Computed values

Within ωB97M-V//ωB97X-D3(BJ), the gas-phase dissociation Hf(NMe2)2(NEtMe)⁻ → Hf(NMe2)(NEtMe) + NMe2⁻ (remark: not checked against measurements; more diffuse functions might bind the anion more) is found to have a dissociation energy at 0 K of 3.39 eV.
Within ωB97M-V//ωB97X-D3(BJ), the gas-phase dissociation SF3Cl⁺ (in loosely held pieces) → SF3⁺ + Cl (remark: not checked against measurements) is found to have a dissociation energy at 0 K of 0.30 eV.
Within ωB97M-V//ωB97X-D3(BJ), the gas-phase dissociation AsH(NHMe)2⁺ → AsH(NHMe)⁺ + NHMe (remark: not checked against measurements) is found to have a dissociation energy at 0 K of 1.68 eV.
Within ωB97M-V//ωB97X-D3(BJ), the gas-phase dissociation OsOF⁺ → OsO⁺ + F (remark: not checked against measurements; a ground state's spin is unsure; spin-contaminated) is found to have a dissociation energy at 0 K of 4.85 eV.
the gas-phase dissociation i-C3F7OCH3⁺ → i-C3F7 + OCH3⁺ (rearranged) (parent molecule: heptafluoroisopropyl methyl ether) was studied in ωB97M-V//ωB97X-D3(BJ) (remark: not checked against measurements), where its dissociation energy at 0 K equals 0.21 eV.
Within ωB97M-V//ωB97X-D3(BJ), the gas-phase dissociation InMeBr⁺ → InMe⁺ + Br (remark: not checked against measurements) is found to have a dissociation energy at 0 K of 2.79 eV.
Within ωB97M-V//ωB97X-D3(BJ), NbO⁺ formation from gaseous NbOBr⁺ by neutral loss of Br (remark: not checked against measurements) is found to have a dissociation energy at 0 K of 3.01 eV.
Within ωB97M-V//ωB97X-D3(BJ), the gas-phase dissociation VO2Cl⁺ → VOCl + O⁺ (remark: not checked against measurements; unsure, as CCSD(T) disagrees; the double hybrid and the other functionals disagree) is found to have a dissociation energy at 0 K of 7.53 eV.